Simulation summary

We ran PET-OMat-S (machine-learned potential) on Cd2Ge2PBi3 (space group C2) and found that its elastic Debye temperature is 145.5 K.
When SrZnGa3 (space group Fmm2) is calculated with PBEsol, the elastic Debye temperature is 284.6 K.